Simulation summary

## Pt4Ge5 (Pnma)
r²SCAN results
crystallographic density D_x: 12.28 g/cm3
ΔE vs. competing phases: 24 meV/atom
cohesive energy E_c: 5.09 eV per atom
total density of states (TDOS) at E_F: 0.30 per eV per atom

## Zn3BaO4 (P3121)
r²SCAN results
crystallographic density D_x: 5.94 g/cm3
ΔE vs. competing phases: 36 meV/atom
cohesive energy E_c: 4.14 eV per atom

## Ta2PdO7 (P21212)
r2SCAN+rVV10 results
crystallographic density D_x: 8.46 g/cm3
ΔE vs. competing phases: 24 meV/atom
cohesive energy E_c: 6.43 eV per atom

## Li3Fe2O5 (P-1)
r2SCAN+U results
crystallographic density D_x: 4.09 g/cm3
ΔE vs. competing phases: 3 meV/atom